First-principles data

According to rev-vdW-DF2, an ordered monolayer of the alcohol C12H26O (R-OH → RO* + ½ H2, R = dodecyl) on clean Co(0001) (3.81 molecules per nm², 1 per cell) (remark: not checked against measurements; uncertain by about 0.2 μB) has a change in the ferromagnetic slab's spin moment on coating of 0.0 μB per molecule. At the BEEF-vdW on rev-vdW-DF2 geometries level, an ordered monolayer of the alkyne C12H5F17 (R-C≡CH → RCC* + ½ H2, R = 1H,1H,2H,2H-perfluorodecyl) on clean Ni(111) (2.75 molecules per nm², 1 per cell) (remark: not checked against measurements; uncertain by about 0.2 μB) shows a change in the ferromagnetic slab's spin moment on coating of -1.2 μB per molecule.